Crystal & System & Functional & Remark & Result \\
\hline
V_Zn–2H near the a-Al₂O₃/a-InGaZn₄O₇ interface & 2.4 Å into the amorphous InGaZn4O7 from interface 1 & TASK & one site in one model; one charge is only metastable; the glass itself may hold the carrier; the same calculation in HSE06 missed its lab check & E(+1/0) − E_V, with E_V of amorphous InGaZn₄O₇ -0.82 eV \\
H_i point defect near the interface of a-HfO₂ on a-InGaZn₄O₇ & 2.7 Å into the amorphous HfO2 from interface 1, bonded to 1 O at charge +1, bonded to 1 Ga + 1 Zn at charge -1 & DFT (r2SCAN) & one site in one model; a metastable level in HSE06; its depth differs with its charge; the same calculation in HSE06 missed its lab check & E(0/-1) − E_V, with E_V of amorphous InGaZn₄O₇ 0.44 eV \\